At the RPBE//r2SCAN+rVV10 level, the reaction Si-H* + SiMe3(NMe2) → Si-SiMe3* + HNMe2 (ligand exchange on a hydrogen-ended surface) on H-passivated Si(110), one H per top Si (1.25 nm² cell) (remark: not checked against measurements) shows an adsorption energy before reaction (negative if bound) of 0.24 eV, a reaction energy (from the separated reactants to the separated products) of 0.64 eV, a reaction energy (from the separated reactants to the adsorbed products, before desorption) of 0.89 eV and a desorption energy of the gaseous product of -0.24 eV.

At the RPBE at r2SCAN's lattice level, the complex formed by a vacant O site and Si incorporated on the Hf sublattice in m-HfO2 (charge +2, at a 3-fold site of O and a 4-fold site of O, C1 symmetry, local vibrational mode: the highest of 2) (remark: its lab check passed, but had no case like this; may lie within the host's longitudinal optical band) shows a harmonic wavenumber of 833 cm-1.

At the scalar-relativistic r2SCAN level, the gallium–zirconium neutral-atom pair in isolation (lowest electronic state found, positive if the Zr end is positive) shows a dipole moment (2.2 Å apart) of 2.21 D and a dipole moment (2.4 Å apart) of 2.53 D.

At the r2SCAN+rVV10 level, a surface Mo atom (bonded to O and 10 Mo, and to N of the adsorbate; 1.1 Å below the adsorbate-free surface's top heavy atom) beside the adsorbed product of the step N2H4 → NHNH2* + H* (N2H4 dissociates at a bond to H) on 0.5 ML O(3-fold hollow)/Mo(110)-(2×1) (coverage 0.89 per nm²) (remark: the product may have lower forms) shows a bond length Mo-O of 2.11 Å, a shortest bond length Mo-Mo of 2.60 Å, a longest bond length Mo-Mo of 3.24 Å and a bond length Mo-N (to the adsorbate) of 2.28 Å.

According to DFT (PBEsol), the band of the scissor of NH2 bonded to Ga (the 4th highest in wavenumber of 4 such; 3 modes per cell) on GaN(0001), with NH2 on three in four of the top Ga atoms and NH3 on the rest (1.0 nm² cell) (remark: not checked against measurements; the slab has an unscreened polarization field; rough, from few k-points) has an infrared intensity (per cell, summed over both in-plane directions) of 84 km/mol.

At the ωB97X-D3(BJ) level, the gas-phase ligand exchange Ir(CH2CHCHCH2)Cp + AlH3 → IrH(CH2CHCHCH2) + AlH2Cp shows a transition-state entropy at 298 K and 1 bar (relative to the separated reactants, singlet path, step 1 of 2) of -150.1 J/(mol K) and a zero-point contribution to the transition-state enthalpy (relative to the separated reactants, singlet path, step 1 of 2) of 6.0 kJ/mol.

At the DFT (PBEsol) level, a fully strained (unrelaxed in-plane) epitaxial Ti layer on Zr(0001) (remark: the same calculation in r2SCAN+rVV10 missed its lab check on wetting) shows an energy per atom to add monolayer 1 from the unstrained bulk metal (negative if it wets) of 0.32 eV, an energy per atom to add monolayer 2 from the unstrained bulk metal of 0.12 eV, a change in surface energy from the first monolayer, against the bulk metal of 0.59 J/m², a binding energy per atom of the first monolayer against free atoms (positive if bound) of 5.50 eV and an energy per atom to bury the first monolayer under the substrate's top layer of -0.19 eV.

According to LAK on r2SCAN geometries, an O atom (bonded to 1 In and 3 Zn at 1.96 to 2.10 Å) in amorphous mixed oxide of indium, gallium and zinc in the atomic proportions 5:1:6 (defect-free, quenched sample 1) (remark: such values missed their lab check; a learned potential made the glass) has a quadrupole coupling C_Q of ¹⁷O of 3.95 MHz.

According to PBEsol at r2SCAN's lattice, the complex formed by an O interstitial and Ge incorporated on the Si sublattice in quartz (SiO2) [No. 154] (charge -1, C1 symmetry) has a bond length O-Si (at the defect) of 1.802 Å.

At the r2SCAN meta-GGA level, a Ga atom (neighbours O at 1.88, 1.92, 2.00, 2.01 and 2.02 Å; nearest metal Ga at 2.85 Å; 4.24 Å from the defect) at an O vacancy (charge +1; the missing O was bonded to 3 Ga; nearest metals Ga at 1.6 Å, Ga at 2.7 Å, Ga at 2.8 Å, Ga at 3.1 Å and Ga at 3.4 Å) in amorphous Ga-Zn-O with Ga:Zn = 5:1 (remark: not checked against measurements; a learned potential made the glass; this method's Ga and In couplings were 30 to 70% too small in two measured radicals; the isotropic part lacks core polarization; this form is never the stable one in HSE06) shows an isotropic ⁶⁹Ga hyperfine coupling of 86.0 MHz, a principal ⁶⁹Ga hyperfine value (smallest in size) of 83.4 MHz, a principal ⁶⁹Ga hyperfine value (middle in size) of 83.5 MHz and a principal ⁶⁹Ga hyperfine value (largest in size) of 91.1 MHz.

According to RPBE on rescaled rev-vdW-DF2 geometries, substitutional Pd on one Al site 2.8 Å below the Al-terminated RuAl(100) surface (remark: the same calculation in rev-vdW-DF2 missed its lab check on pure metals) has a substitution energy (Pd taken from solid Pd, Al returned to solid Al) of 2.01 eV and a segregation energy (from the like site 5.8 Å deep, negative if this site is favored) of -0.26 eV.

According to DD-PBE0, F on O's site in amorphous In-Ga-Zn oxide (In:Ga:Zn = 2:1:2) (at an O site originally bonded to Zn at 1.97 Å, In at 2.04 Å, In at 2.09 Å, Fermi level at the conduction band minimum, against ½F2 and ½O2) (remark: a learned potential made the glass; not checked against measurements; one site in one model) has a formation energy (charge +1) of -1.09 eV and a formation energy (charge -1) of 1.15 eV.

At the HSE06 on r2SCAN geometries level, a Zn atom (bonded to 5 O; 3.26 Å from the defect) at an O vacancy holding one H (charge +1; as H on metal; the missing O was bonded to 1 In, 1 Ga and 2 Zn; nearest metals Ga at 2.0 Å, Zn at 2.2 Å, Zn at 2.4 Å, In at 3.0 Å and Ga at 3.1 Å) in a-InGaZnO4 (remark: such values missed their lab check; a learned potential made the glass) shows a quadrupole coupling C_Q of ⁶⁷Zn of 16.3 MHz.

According to LAK on r2SCAN geometries, an In atom (neighbours O at 2.07, 2.08, 2.14, 2.15 and 2.17 Å; nearest metal Zn at 2.94 Å; 4.42 Å from the defect) at an O vacancy (charge +1; the missing O was bonded to 1 In and 3 Zn; nearest metals Zn at 1.9 Å, Zn at 2.5 Å, In at 2.5 Å, Zn at 2.7 Å and Zn at 3.0 Å) in amorphous In-Zn-O with In:Zn = 1:2 (remark: not checked against measurements; a learned potential made the glass; the isotropic part lacks core polarization; this form is never the stable one in HSE06) has an isotropic ¹¹⁵In hyperfine coupling of -16.8 MHz, a principal ¹¹⁵In hyperfine value (smallest in size) of -14.9 MHz, a principal ¹¹⁵In hyperfine value (middle in size) of -17.4 MHz and a principal ¹¹⁵In hyperfine value (largest in size) of -17.9 MHz.

According to transition-state theory on r2SCAN+rVV10 with RPBE's prefactor, a lone Ni adatom on a single pseudomorphic Ni layer supported on Co(0001) (remark: not checked against measurements; the added element's arrangement is assumed; only a scale, as the barrier is under 3 kT) has a rate per path of hopping in the easiest direction (25 °C) of 1.2e+11 s⁻¹, a rate per path of hopping in the easiest direction (100 °C) of 2.2e+11 s⁻¹, a rate per path of hopping in the easiest direction (250 °C) of 4.2e+11 s⁻¹ and a rate per path of hopping in the easiest direction (400 °C) of 6.1e+11 s⁻¹.

At the RPBE//rev-vdW-DF2 level, the reaction of Al(N(CH3)2)3* with CuCl* to form Al(N(CH3)2)3Cl* and Cu* on aluminum-terminated θ-CuAl2(001) (remark: the surface itself rearranges) shows an activation barrier from the separately adsorbed reactants of 0.99 eV.